| compound | symmetry | system | functional | remark | defect formation enthalpy ΔHf [eV] |
|---|---|---|---|---|---|
| Al₂Cu₄HfCa | P6̄m2 | V_Hf⁰ center, pure-element reservoirs, 32-atom supercell | GAM | doubtful: it includes the strain energy of another functional's geometry | 3.43 |